{"compound": "Ge", "system": "Ti(i) center, at the measured lattice, charge +2, spin 1, about C3v symmetry, nucleus: Ge with 4 Ge at 2.44 to 2.57 Å and 1 Ti at 2.58 Å, 2.58 Å from the atom with the most spin, mean of 3 alike", "method": "r²SCAN on HSE06 geometries", "remark": "a mean over unlike nuclei or directions; the isotropic part lacks core polarization", "isotropic ⁷³Ge hyperfine constant [MHz]": 5.94, "⁷³Ge anisotropic hf coupling A_aniso (A∥ = A_iso + 2A_aniso) [MHz]": 0.24}
{"compound": "zinc-blende SiGe", "system": "B(Ge)-F(i) associate, an ordered alloy, charge -1, spin 1/2, about Cs symmetry, nucleus: Ge with 4 Si at 2.40 to 2.41 Å, 3.25 Å from the atom with the most spin", "method": "DD-PBE0 on HSE06 geometries", "remark": "this charge is never the stable one; probably depends on the cell's size; the isotropic part lacks core polarization", "isotropic ⁷³Ge hyperfine constant [MHz]": -21.2, "⁷³Ge anisotropic hf coupling A_aniso (A∥ = A_iso + 2A_aniso) [MHz]": 0.33}
{"compound": "C", "space_group": "Fd-3m", "system": "Ge on C's site next to O on C's site, charge -1, spin 1/2, about C1 symmetry, nucleus: Ge with 1 O at 1.71 Å and 4 C at 1.81 to 2.24 Å, part of the defect, 2.57 Å from the atom with the most spin", "method": "r²SCAN on HSE06 geometries", "remark": "the isotropic part lacks core polarization", "isotropic ⁷³Ge hyperfine constant [MHz]": 6.17, "⁷³Ge anisotropic hf coupling A_aniso (A∥ = A_iso + 2A_aniso) [MHz]": 0.41}
{"compound": "monoclinic ZrO2", "system": "Ge(Zr)-O(i) associate, charge +1, spin 1/2, about C1 symmetry, nucleus: Ge with 6 O at 1.84 to 1.97 Å, part of the defect, 2.69 Å from the atom with the most spin", "method": "HSE", "remark": "the isotropic part lacks core polarization", "isotropic ⁷³Ge hyperfine constant [MHz]": 6.51, "⁷³Ge anisotropic hf coupling A_aniso (A∥ = A_iso + 2A_aniso) [MHz]": -0.14}
{"compound": "argutite (GeO2)", "system": "Ir(Ge) center, charge 0, spin 1/2, about D2h symmetry, nucleus: Ge with 6 O at 1.86 to 1.92 Å, 2.92 Å from the atom with the most spin, mean of 2 alike", "method": "r²SCAN on HSE06 geometries", "remark": "the isotropic part lacks core polarization", "isotropic ⁷³Ge hyperfine constant [MHz]": 3.19, "⁷³Ge anisotropic hf coupling A_aniso (A∥ = A_iso + 2A_aniso) [MHz]": -0.06}
{"compound": "wurtzite GaN", "space_group": "P63mc", "system": "Ge on Ga's site next to interstitial N, charge +1, spin 1/2, about C1 symmetry, nucleus: Ge with 4 N at 1.80 to 1.88 Å, part of the defect, 2.66 Å from the atom with the most spin", "method": "PBEsol on HSE06 geometries", "remark": "the isotropic part lacks core polarization", "isotropic ⁷³Ge hyperfine constant [MHz]": -18.0, "⁷³Ge anisotropic hf coupling A_aniso (A∥ = A_iso + 2A_aniso) [MHz]": -2.15}
{"compound": "quartz (SiO2)", "space_group": "P3221, no. 154", "system": "Ga(Si)-Ge(Si) associate, charge 0, spin 1/2, about C1 symmetry, nucleus: Ge with 4 O at 1.71 to 1.81 Å, part of the defect, 1.81 Å from the atom with the most spin", "method": "DD-PBE0 on HSE06 geometries", "remark": "HSE06, which gave the structure, may spread the hole too far; the isotropic part lacks core polarization", "isotropic ⁷³Ge hyperfine constant [MHz]": 17.8, "⁷³Ge anisotropic hf coupling A_aniso (A∥ = A_iso + 2A_aniso) [MHz]": 0.52}
{"compound": "α-Al2O3", "space_group": "R-3c", "system": "C on O's site next to Ge on Al's site, charge +1, spin 1, about C1 symmetry, nucleus: Ge with 1 C at 1.86 Å and 5 O at 1.86 to 2.03 Å, part of the defect, 1.86 Å from the atom with the most spin", "method": "HSE", "remark": "the isotropic part lacks core polarization", "isotropic ⁷³Ge hyperfine constant [MHz]": 21.3, "⁷³Ge anisotropic hf coupling A_aniso (A∥ = A_iso + 2A_aniso) [MHz]": 0.46}
{"compound": "4H-SiC", "system": "Be(Si)-Ge(Si) associate, 4H polytype, charge -1, spin 1/2, on the hexagonal site of Si and the hexagonal site of Si, about C1 symmetry, nucleus: Ge with 4 C at 1.94 to 1.98 Å, part of the defect, 4.84 Å from the atom with the most spin", "method": "DD-PBE0 on HSE06 geometries", "remark": "the isotropic part lacks core polarization", "isotropic ⁷³Ge hyperfine constant [MHz]": 2.56, "⁷³Ge anisotropic hf coupling A_aniso (A∥ = A_iso + 2A_aniso) [MHz]": -1.54}
{"compound": "AlN", "system": "Ge(Al)-Y(Al) associate, charge 0, spin 1/2, about C1 symmetry, nucleus: Ge with 4 N at 1.91 to 1.96 Å, part of the defect and with the most spin", "method": "HSE", "remark": "this charge is never the stable one; the isotropic part lacks core polarization", "isotropic ⁷³Ge hyperfine constant [MHz]": -261, "⁷³Ge anisotropic hf coupling A_aniso (A∥ = A_iso + 2A_aniso) [MHz]": -10.7}